Calculations on a Pca2_1 Hf₀.₅Zr₀.₅O₂ (110) slab in vacuum (8 cation layers) (polarization along the c axis, alternating Hf/Zr layers, bare surfaces) with one-shot HSE06 on r2SCAN+rVV10 orbitals and geometries (remark: not checked against measurements; the k-mesh can miss a band edge) yield an EA (bulk band edge, mean of both faces) of 1.08 eV.

Calculations on O vacancy in the vicinity of the a-InGa₃Zn₂O₈/a-Al₂O₃ interface (0.3 Å into the amorphous InGa3Zn2O8 from interface 1, total charge 0, reaction: the O vacancy + H2 → 2 H on its cations) with HSE06 (remark: one path at one site in one model; the products have a lower arrangement; not checked against measurements) yield a barrier height for the reverse reaction of 0.79 eV and a reaction energy of 0.61 eV.

Calculations on the reaction AlI3* → Al vacancy + AlI3(g) at a top Al atom (originally bonded to 4 F and 2 O) on amorphous AlOF (in a rebuilt form of the surface, 1.39 nm² cell) with HSE06-D3(BJ)//r2SCAN+rVV10 (remark: not checked against measurements; a state may be metastable; one site of one small amorphous model) yield a ΔE_des of the etch product of 4.08 eV.

Calculations on C in place of one Nb atom 4.1 Å below the Si-terminated NbSi2(10-12) surface (C relaxes off the site) with rev-vdW-DF2 yield a perpendicular height of carbon measured from the outermost atoms of the clean surface of -2.93 angstrom, an off-centre displacement of the carbon atom of 1.55 angstrom, a nearest C–Si separation of 1.84 angstrom, a nearest C–Nb separation of 2.12 angstrom, an AIM atomic charge q_C of -1.92 e and a largest shift in a host atom's position of 0.34 angstrom.

Calculations on an As atom (bonded to 1 Al at 2.43 Å, 1 Ga at 2.43 Å and 1 In at 2.61 Å; 1.0 Å into the In0.5Ga0.5As from the interface) in a stack of As-terminated In₀.₅Ga₀.₅As(001)/Al₂O₃ heterostructure with HSE06 ΔSCF (remark: atoms' shifts narrowly missed their lab check; one small model of the interface; the alloy is an ordered stand-in) yield an As 3d binding energy shift relative to the average inside the In₀.₅Ga₀.₅As layer of -0.68 eV.

Calculations on an O atom (bonded to 3 In; to 3 In and 1 Zn without the defect; 1.99 Å from the defect) at interstitial H (charge -1; as a hydroxyl; nearest metals Zn at 2.5 Å, Ga at 2.5 Å, In at 2.6 Å, In at 2.7 Å and Zn at 3.0 Å) in InGaZnO₄ (amorphous, low density, 5.24 g/cm³) with HSE06 on r2SCAN geometries (remark: such values missed their lab check; a learned potential made the glass; metals trap two of the electrons, and in HSE06 such forms are almost never as stable as charge +1; includes a lasting rearrangement of the glass) yield a C_Q (e²qQ/h) of ¹⁷O of 3.13 MHz.

With LAK on r2SCAN geometries, we obtain for an In atom (bonded to 5 O; 3.49 Å from the defect) at an O vacancy holding one H (charge +1; as H on metal; the missing O was bonded to 3 In and 1 Zn; nearest metals In at 2.0 Å, In at 2.3 Å, In at 2.5 Å, Zn at 2.6 Å and Zn at 2.6 Å) in amorphous InZnO_x (In/Zn = 1/1) (remark: such values missed their lab check, which had only other elements; a learned potential made the glass) a nuclear quadrupole interaction constant C_Q(¹¹⁵In) of -161 MHz.

With transition-state theory on PBEsol with r2SCAN+rVV10's prefactor, we obtain for a single Cu adatom on Cu(100) with 25% of the surface-layer atoms replaced by Sn (remark: not checked against measurements; the adatom is partly embedded, or the surface buckles under it; the added element's arrangement is assumed) a k_hop per path along the easiest direction (T = 25 °C) of 2500 s⁻¹, a k_hop per path along the easiest direction (T = 100 °C) of 190000 s⁻¹, a k_hop per path along the easiest direction (T = 250 °C) of 2.7e+07 s⁻¹ and a k_hop per path along the easiest direction (T = 400 °C) of 4.3e+08 s⁻¹.

With ωB97X-D3(BJ), we obtain for gaseous RuF2(CO)4 (name: tetracarbonyldifluororuthenium) a distance between the central Ru atom and a coordinating F atom of 1.980 angstrom, a shortest center-to-ligand Ru-C distance of 1.913 angstrom, a longest Ru(center)–C(ligand) distance of 1.990 angstrom, a smallest ∠(C–Ru–C) of 94 °, a largest C–Ru–C bond angle of 169 ° and a smallest angle subtended at ruthenium by its carbon and fluorine neighbours of 86 °.

Calculations on a Zr atom (bonded to 4 Cl, and to O of the surface) of intact adsorbed ZrCl4 on bare MgO(100) surface (θ = 0.71 nm⁻²) with HSE06 ΔSCF on r2SCAN+rVV10 geometries (remark: not checked against measurements; a bond of the surface opens; less sure, as electrons probably drifted into a level that the hole pulls down; less sure for a transition metal in a compound) yield a Zr 3d5/2 CLS relative to Zr coordinated to 4 Cl in an isolated ZrCl₄ molecule of -2.40 eV.

With r2SCAN + harmonic transition-state theory, we obtain for regular bond between two silicon atoms near the Si(001)/Si₄O₅N₂ interface (0.1 Å into the amorphous Si4O5N2 from interface 2, total charge 0, reaction: Si-Si + HF → Si-F + H-Si) (remark: one path at one site in one model; only H's modes are counted; no tunnelling; not checked against measurements) a H/D KIE for the reverse step at 125 °C of 2.6 and a H/D KIE for the reverse step at 400 °C of 1.9.

With a mean-field microkinetic model on RPBE//rev-vdW-DF2 (worse than guessing on published processes), we obtain for Ru thermal ALD process RuOF₄/CH₃CH₂I/H₂ on Ru(0001) (doses: 10 Pa for 2 s then 100 Pa for 10 s then 100 Pa for 10 s, with 5 s purges) (remark: this model missed its lab check; no growth of Ru, with solid RuO2 favoured; that may be false, as this functional puts deposition too far uphill) a net Ru GPC at 100 °C of 0.00 atoms/nm².

Calculations on the reaction PCl3 → PCl2* + Cl* on adsorbate-free Si(100) with p(2×2) dimer buckling (1.18 nm² slab cell, gas phase at 10 Pa) with transition-state theory on rev-vdW-DF2//r2SCAN+rVV10 (remark: this method missed its lab check on sticking probabilities; an upper limit; no saddle was found) yield a log10 of the reactive sticking probability at 250 °C of 0.0.

Calculations on a shorted capacitor of tetragonal (P4mm) PbTiO3 (001) between RuO2-ended SrRuO3(001) electrodes (17 cation planes thick, ending in PbO, cubic perovskite SrRuO3 strained to fit the film, abrupt single-domain model, with Sr in place of all the outermost cations at its top interface, polarized toward the top interface) with TASK on r2SCAN+rVV10 geometries (remark: the same calculation in HSE06 missed its lab check; carriers spilled into the film in r2SCAN+rVV10, so barriers and fields reflect a pinned band edge, not the interface) yield an electron Schottky barrier height with polarization pointing away from the interface of 1.42 eV, an electron injection barrier at the electrode to which the polarization points of -0.26 eV, a p-type SBH (polarization away from the interface) of 1.03 eV and a p-type SBH (polarization into the interface) of 2.71 eV.

Calculations on gaseous Si(CH2Ph)Cl3 (name: (benzyl)trichlorosilane) with B2GP-PLYP-D3(BJ)//ωB97X-D3(BJ) yield an adiabatic electron affinity E_ea of 0.39 eV.

With r²SCAN, we obtain for hexagonal wurtzite Zn₀.₆₇Mg₀.₃₃O with 2.08% anion-site Se doping (no applied stress, one SQS realization with cell contents Zn₃₂Mg₁₆O₄₇Se) (remark: not checked against measurements) an ε_⊥^S (static, E ⊥ c) of 7.51 and a clamped static relative permittivity along the c axis of 8.58.

Calculations on an O vacancy in a stack of orthorhombic Hf0.5Zr0.5O2 between TiN(111) electrodes with 5.6 more O per nm² (8.8 Å from the electrode's outer plane at interface 2, in the orthorhombic Hf0.5Zr0.5O2, at a site bonded to 1 Hf + 2 Zr, 6.3×10¹³ per cm²) with LAK (remark: one site in one model) yield a number of electrons donated to the metal gate by the defect, Bader partitioning of 0.00.

With PBEsol on rescaled r2SCAN geometries, we obtain for the bound H–vacancy pair, with the vacancy on the Ru site, in RuO₂ (P4₂/mnm) (H neighboring 1 O, incl. Ru vacancy formation, μ_H from H₂(g), μ_Ru from pure Ru) (remark: not checked against measurements; run without spin, though r2SCAN would give the crystal moments) an E_sol (no ZPE) of 1.63 eV.

Calculations on a single Se atom on a freestanding h-BN monolayer with one B vacancy with rev-vdW-DF2 on r2SCAN+rVV10 geometries (remark: r2SCAN+rVV10 missed the one such barrier measured; only between two bound sites, not for getting free; leaving the opening costs more; partly strain, at r2SCAN+rVV10's lattice constant) yield an energy barrier from its landing spot through the sheet to the opposite side of 3.37 eV.

Calculations on a surface Si atom (bonded to Cl, 2 Si and Ge; 2.1 Å below the surface's top heavy atom) of Si₀.₅Ge₀.₅(100)-(2×1):Cl with one Cl per dimer atom with r2SCAN+rVV10 (remark: one random arrangement of the alloy) yield a d_Si-Cl of 2.05 angstrom, a shortest Si–Si bond of 2.35 angstrom, a longest Si–Si bond length of 2.36 angstrom and a d_Si-Ge of 2.47 angstrom.

With ωB97M-V//ωB97X-D3(BJ), we obtain for the gas-phase EI fragmentation pathway HfF₂(OH)₂ + e⁻ → [HfF₂(OH)]⁺ + OH + 2e⁻ (remark: not checked against measurements) a thermodynamic threshold (T = 0 K) of 13.17 eV.

Calculations on the reaction RuO4 → RuO3* + O* at a full inhibitor layer of butylamine (bound by BuNH2 → C4H10N* + ½ H2; 5.6 per nm²) on bare TiN(100) (1.78 nm² cell, gas at 10 Pa) with transition-state theory on r2SCAN+rVV10 (remark: not checked against measurements; an unconfirmed saddle; other bonds change too; the inhibitors move aside, over an unknown barrier; with estimated vibrations) yield a base-10 logarithm of the per-site net rate in s⁻¹ at 150 °C, assuming no competing reactions of 4.3, a base-10 logarithm of the per-site net rate in s⁻¹ at 250 °C, assuming no competing reactions of 4.3 and a base-10 logarithm of the per-site net rate in s⁻¹ at 350 °C, assuming no competing reactions of 4.2.

Calculations on F on O's site in amorphous In-Zn oxide (In:Zn = 2:1) (at an O site originally bonded to In at 2.13 Å, In at 2.17 Å, In at 2.18 Å, In at 2.24 Å, Fermi level at the conduction band minimum, against ½F2 and ½O2) with r²SCAN (remark: a learned potential made the glass; not checked against measurements; one site in one model; in a larger cell the conduction band may take its electrons; includes a lasting rearrangement of the glass) yield a defect formation energy E^f[X^q] for q = -1 of 1.47 eV.

Calculations on a surface Mo atom (bonded to 10 Mo, and to Cl of the adsorbate; level with the adsorbate-free surface's top heavy atom; one of 6 alike) beside reacted GaCl3 (split into Ga (on Mo) and 3 × Cl (on Mo)) on clean Mo(110) (θ = 0.89 nm⁻²) with r2SCAN+rVV10 (remark: other products may be lower) yield a shortest Mo–Mo bond of 2.64 angstrom, a longest Mo–Mo bond length of 3.15 angstrom and a Mo(surface)-Cl(adsorbate) bond distance of 2.50 angstrom.

With r2SCAN+rVV10, we obtain for chlorine atom replacing selenium in a free-standing 2H-MoSe₂ monolayer (remark: a lower bound, as the guest's own compounds aren't counted; not checked against measurements) an E_form of the neutral defect, Mo-rich, Cl reference: Cl₂ gas of -0.34 eV and an E_form of the neutral defect, Se-rich, Cl reference: Cl₂ gas of 0.68 eV.

With PBEsol, we obtain for P42/nmc tetragonal ZrO₂, Sr on 3.12% of cation sites, compensating O vacancies on 1.56% of O sites (coherent with the (111) plane of the polar phase at -2% biaxial strain, in its own most stable orientation, one SQS supercell (Zr₃₁SrO₆₃)) (remark: the same calculation in r2SCAN+rVV10 missed its lab check; the tetragonal cell has distorted in this method) a ΔE vs. polar Pca21 film of -7.5 meV per formula unit.

With rev-vdW-DF2//r2SCAN+rVV10, we obtain for amorphous Al₂O₃ with 7.2 F per nm², with adsorbed HfCl₄ (coverage 0.90 per nm², reacted: split into HfCl3 (on F and O) and Cl (on Al), 1 Hf-Cl bond opened) (remark: not checked against measurements; one small patch, and a learned potential made the glass; the surface is metastable, as it has a lower form; other products may be lower) a reactive adsorption energy from the gas (negative if exothermic) of -1.42 eV.

With HISS, we obtain for an O vacancy decorated with 2 H atoms close to the a-Al₂O₃/bixbyite-In₂O₃(001) interface (5.2 Å from interface 1 on the amorphous Al₂O₃ side) (remark: one site in one model; not checked against measurements) an E_b relative to 2 free H atoms (positive if bound), at fixed charge q = 0 of 5.54 eV.

Calculations on the reaction SiCl2F2* → SiClF2* + Cl* on Si-terminated IrSi(011) (axes b < a < c) with RPBE//rev-vdW-DF2 (remark: not checked against measurements) yield a reaction energy for separately adsorbed reactants and products of -1.35 eV.

With TASK on r2SCAN geometries, we obtain for Ge-doped GaN (P63mc, 1.39% of N sites substituted, 6.1×10²⁰ cm⁻³) (neutral dopants in a periodic supercell, undoped r2SCAN lattice parameters, without SOC) (remark: not checked against measurements) a theoretical mean energy of the lowest minority-spin impurity band in the gap (above the valence band edge) of 0.93 eV, a theoretical bottom of the lowest minority-spin impurity band in the gap (above the valence band edge) of 0.89 eV, a theoretical top of the lowest minority-spin impurity band in the gap (above the valence band edge) of 0.95 eV, a degree of occupation of the lowest minority-spin impurity band in the forbidden gap of 100 %, a share on Ge of the lowest minority-spin impurity band in the gap of 30 % and a fraction of the lowest minority-spin in-gap impurity band localized on the neighbors of Ge of 24 %.

With r2SCAN + T-matrix and Boltzmann transport, we obtain for the K_Ga defect in GaAs (-2 charge state, K displaced from the lattice site on relaxation, without phonon–carrier scattering) (remark: this method missed its lab check on dopants that give free carriers; the defect's scattering is probably a little low; rough, as an atom is too loosely held to be harmonic) a k_L (300 K, defect conc. 1e17 cm⁻³) of 42.3 W m⁻¹ K⁻¹, a lattice thermal conductivity at 300 K for a defect concentration of 1 × 10¹⁸ cm⁻³ of 40.6 W m⁻¹ K⁻¹, a lattice thermal conductivity (LTC) with 1 × 10^19 defects/cm^3 at T = 300 K of 31.7 W m⁻¹ K⁻¹, a lattice thermal conductivity at 300 K for a defect concentration of 1 × 10²⁰ cm⁻³ of 15.5 W m⁻¹ K⁻¹ and a κ_L at 300 K with 1 × 10²¹ defects/cm³ of 5.30 W m⁻¹ K⁻¹.

Calculations on the insertion reaction ScBr₃ + SiH₂ → Sc(SiH₂Br)Br₂ in the gas phase with ωB97X-D3(BJ) yield a R_Sc–Br (reacting bond in reactant 1) of 2.41 angstrom, a Mayer bond order of the first reactant's reacting scandium–bromine bond of 1.12 and an atomic charge of Sc in the first reactant from Hirshfeld population analysis of 0.59 e.